Simulation summary

We ran r²SCAN on Pt2Rh4Y2B (I4/mmm) and found that its shear modulus μ is 77.6 GPa, its E-modulus is 205 GPa, its Poisson ratio (ν) is 0.32, its calculated density is 11.8 g cm⁻³, its incompressibility K is 192 GPa and its elastic anisotropy (universal index) is 0.09.